Mn2Ti3 (#123) / r2SCAN / interband ε2 (3 eV) 21 / interband ε2 (5 eV) 9.6
Al3CuHf3Ge2 (#189) / r2SCAN / interband ε2 (3 eV) 19 / interband ε2 (5 eV) 11
Y5Ge4 (Cmce) / r2SCAN / interband ε2 (0.5 eV) 22 / interband ε2 (0.75 eV) 23 / interband ε2 (1 eV) 26 / interband ε2 (1.25 eV) 22 / interband ε2 (1.5 eV) 18 / interband ε2 (2 eV) 14
Au2Ag3La4 (#164) / r2SCAN / interband ε2 (3 eV) 7.1 / interband ε2 (5 eV) 6.5